Computed values

When Cu substituting for Ge (Cu(Ge)) in rutile GeO2 (charge 0, spin 3/2, about Cs symmetry) is calculated with r²SCAN on HSE06 geometries, the sum of Cu atomic spin populations is 1.07 electrons, the sum of Ge atomic spin populations is -0.03 electrons and the sum of O atomic spin populations is 1.96 electrons.
We ran HSE on Cu on Zn's site next to S on O's site in wurtzite ZnO in P63mc (charge 0, spin 1/2, about Cs symmetry) and found that its sum of Cu atomic spin populations is 0.70 electrons, its sum of O atomic spin populations is 0.16 electrons, its sum of S atomic spin populations is 0.12 electrons and its sum of Zn atomic spin populations is 0.02 electrons.